an extra Ta atom in amorphous Si2N2O, Fermi level at mid-gap by r2SCAN+rVV10 on r2SCAN geometries (remark: not checked against measurements; a learned potential made the glass; the guest binds to a flaw of the glass in some cells) -> most stable charge state 1 e
α-cristobalite SiO₂(101) surface with 4.9 single silanol groups per nm², band of the antisymmetric C-H stretch of CH3 bonded to Ga (4 modes per cell) at the reacting site after the step Hf-O-H* + GaMe3 → Hf-O-GaMe2* + CH4 (earlier: HfCl4 binds at O-H and loses Cl as HCl, then H2O replaces the grafted group's Cl with OH, releasing HCl (three times)), supercell cross-section 1.6 nm² by GGA-PBEsol (remark: not checked against measurements; the product may have lower forms; rough, from few k-points) -> infrared intensity (per cell, summed over both in-plane directions) 23 km/mol
hydrogen-passivated germanium (001) surface with 2×1 periodicity, reaction AsH3(g) + H* → AsH2* + H2(g) (exchange with a surface group; the two bonds swap partners) at a surface Sn atom next to Ge, periodic surface cell, 2.56 nm² by HSE06-D3(BJ)//r2SCAN+rVV10 (remark: not checked against measurements) -> adsorption energy before reaction (negative if bound) -0.31 eV, reaction energy (from the separated reactants to the separated products) -0.75 eV, reaction energy (from the separated reactants to the adsorbed products, before desorption) -0.82 eV, desorption energy of the gaseous product 0.07 eV
diamond cubic silicon [Fd3̄m, cubic], Ni–Se defect pair (Niᵢ–Se_Si), charge 0, atom: Se with 4 Si at 2.48 to 2.65 Å, part of the defect by HSE06 ΔSCF on r2SCAN geometries (remark: such values missed their lab check, which had only other elements; one k-point can split like atoms by about 0.3 eV; less sure, as charge may have moved towards the hole) -> core-level Se 3d binding-energy shift (relative to Se on Si's site at charge 0) -0.07 eV
uncovered (110) surface of SnO₂ with the rutile structure, ordered monolayer of C6H6O (R-OH → RO* + H*, R = phenyl, H* on a surface anion), 3.11 × 10¹⁴ molecules/cm², 2 per cell by BEEF-vdW on rev-vdW-DF2 geometries (remark: this kind of calculation missed its lab check; sensitive to the slab's thickness; such changes were mostly too negative) -> change in work function on coating (the step in the vacuum level, with no band bending) -1.18 eV
uncovered monoclinic ZrO₂ (1̄11), ligand transfer O* + BBr3 → O-BBr2* + Br*, which hands Br to a top Zr atom (originally bonded to 6 O), 1.33 nm^2 surface supercell by r2SCAN+rVV10 (remark: not checked against measurements) -> adsorption energy before reaction (negative if bound) -3.13 eV
tetragonal (P42/nmc) HfO2 with Sc on 6.25% of the cation sites and V on 6.25% of the cation sites, stress-free, one quasi-random Hf28Sc2V2O64 cell by HSE (remark: not checked against measurements; the tetragonal cell is distorted, and is tetragonal only on average; the cell is held, and may deform if free) -> mean optical permittivity 4.51
cyclo[C(C(CH₂)(CH₃))CHCHC(CH₃)(O)CHCH]* → cyclo[C(C(CH)(CH₃))CHCHC(CH₃)(O)CHCH]* + H* on Ru(101̄1) by optB88-vdW//rev-vdW-DF2 (remark: not checked against measurements) -> reaction energy (each species adsorbed separately) -0.06 eV
single Ta adatom supported on a MoSe₂ monolayer sheet by rev-vdW-DF2 (remark: the same calculation in r2SCAN+rVV10 missed its lab check on barriers; a closer site of lower spin may have been missed; the adatom is metastable, as it's lower once it enters or rearranges the surface; it may sink or react before it hops) -> hopping diffusion barrier in the easiest direction 0.719 eV
zinc-blende GaP [F-43m], Cd on Ga's site next to O on P's site, charge -1, spin 1/2, about C3v symmetry, nucleus: Ga with 4 P at 2.36 to 2.37 Å, 7.9 Å from the atom with the most spin, mean of 6 alike by HSE (remark: this charge is never the stable one; probably depends on the cell's size; rough, as it's sensitive to the k-mesh; the isotropic part lacks core polarization) -> isotropic ⁶⁹Ga hyperfine coupling a 40.2 MHz, axial ⁶⁹Ga hyperfine coupling b (A∥ = a + 2b) 0.87 MHz
the aqueous equilibrium [Ce(H2O)8]³⁺ + C3H6NO3⁻ ⇌ [Ce(C3H6NO3)(H2O)6]²⁺ + 2 H2O, ligand, in any protonation state: L-serinate by ωB97M-V/C-PCM//B3LYP-D4 with no outer waters (remark: the same calculation in ωB97M-V/SMD missed its lab check) -> log10 of the binding constant at 25 °C 20.6
amorphous In-Ga-Zn oxide (In:Ga:Zn = 2:1:3), Zn atom (bonded to 4 O at 1.90 to 2.10 Å), defect-free, quenched sample 4 by r2SCAN with semicore states (remark: such values missed their lab check; a learned potential made the glass) -> quadrupole coupling C_Q of ⁶⁷Zn -27.7 MHz
monoclinic hafnium oxide, In–Al defect pair (In_Hf–Al_Hf), charge -1, spin 1/2, about C1 symmetry, nucleus: Al with 6 O at 1.84 to 2.18 Å, part of the defect, 1.87 Å from the atom with the most spin by HSE (remark: this charge is never the stable one; the isotropic part lacks core polarization) -> principal ²⁷Al hyperfine value (smallest in size) -13.1 MHz, principal ²⁷Al hyperfine value (middle in size) -15.6 MHz, principal ²⁷Al hyperfine value (largest in size) -16.2 MHz
amorphous multicomponent oxide with In, Ga and Zn cations in a mole ratio of 5:1:3, In atom (bonded to 5 O; 2.81 Å from the defect) at interstitial H (charge -1; as a hydroxyl; nearest metals Zn at 2.5 Å, Zn at 2.8 Å, In at 2.8 Å, In at 2.8 Å and Zn at 2.8 Å) by LAK on r2SCAN geometries (remark: such values missed their lab check, which had only other elements; a learned potential made the glass; it may ionize in a larger cell; metals trap two of the electrons, and in HSE06 such forms are almost never as stable as charge +1; includes a lasting rearrangement of the glass) -> quadrupole coupling C_Q of ¹¹⁵In -249 MHz
AlN, layered hexagonal, buckling suppressed by constraint, cation-site dopants Zn (8.33%) and Zr (8.33%), ε_xx = ε_yy = +1% referred to the wurtzite phase's (0001) plane, one SQS realization, Al₄₀Zn₄Zr₄N₄₈ by DFT-LDA (remark: not checked against measurements) -> lattice constant a 3.178 Å, lattice constant c 4.432 Å
interstitial hydrogen in amorphous indium tin oxide (In:Sn = 5:1), sample #6, 155 atoms by HSE06 + transition-state theory with r2SCAN prefactors (remark: a learned potential made the glass; the activation energy is too high, to judge by measurements on In-Ga-Zn oxides) -> log10 of the defect's diffusivity in cm²/s (charge +1, at 100 °C) -17.1, log10 of the defect's diffusivity in cm²/s (charge +1, at 200 °C) -13.7, log10 of the defect's diffusivity in cm²/s (charge +1, at 300 °C) -11.5, log10 of the defect's diffusivity in cm²/s (charge +1, at 400 °C) -10.0